DFT results

DFT-PBEsol run on orthorhombic MgCdZn4Se2Te4 (C222, no. 21), shear strain of +3.6% between the [100] and [010] directions (remark: without LO-TO splitting) finished: highest phonon wavenumber at q = 0 (without LO–TO splitting) = 286 cm^-1
EAM (force field) run on monoclinic Co3Ag2Al (C2/m, no. 12) finished: lowest zone-centre optic mode frequency (negative when imaginary) = 90.71 cm^-1
AFQMC run on cubic RbKCl2 (Fm-3m, no. 225) finished: cohesive energy per atom = 3.311 eV/atom
DFT-r2SCAN run on orthorhombic Ta2O5 (Cmmm, no. 65), shear strain of +3.6% between the [100] and [010] directions finished: strain energy Es = 0.877 meV/atom, σ_shear = 0.575 GPa
DFT-PBEsol run on tetragonal Ti4RuCu (P4/mmm, no. 123) (remark: without LO-TO splitting) finished: highest phonon wavenumber at q = 0 (without LO–TO splitting) = 328 cm^-1
r²SCAN-L run on monoclinic AlVO4 (C2/m, no. 12) (remark: doubtful) finished: hole effective mass mh* harmonically averaged over directions = 3.298 m₀
DFT-HSE06 run on In6P5As (P-4m2) finished: calculated direct gap Eg,dir = 1.189 eV
DFT-PBEsol run on orthorhombic MgRuSn (Pmmm, no. 47) finished: bulk modulus B0 = 101 GPa
r²SCAN+D3(BJ) run on monoclinic SO3 (P2_1/c, no. 14), under biaxial strain of +3% in the (010) plane finished: longest O bond length in the first coordination shell = 1.631 Å, lattice strain Δd/d0 of the (010) planes = -0.324 %
MACE-MPA-0 (machine-learned potential) run on EuRhGa (P4/nmm) finished: bulk modulus B0 = 52 GPa
r²SCAN+D3(BJ)-ATM+SOC run on Ir4PdAuZn6 (I4/mmm) (remark: doubtful: it includes the strain energy of another functional's geometry) finished: E_form = -0.27 eV/atom
PET-OMat-S (machine-learned potential) run on cubic K2SnH6 (Fm-3m, no. 225) finished: E_form = -0.01 eV/atom